DFT results

Within HSE12s, the (110) facet of cubic Sr2AgBi intermetallic (space group Fm-3m) (5.6 Å thick film) (remark: doubtful: it includes the strain energy of another functional's geometry) is found to have a surface formation energy of 0.51 J m⁻². Within r2SCAN+rVV10, the (110) facet of tetragonal W4Cr5 intermetallic (space group I4/mmm) (12.6 Å thick film) is found to have a surface formation energy of 3.59 J m⁻².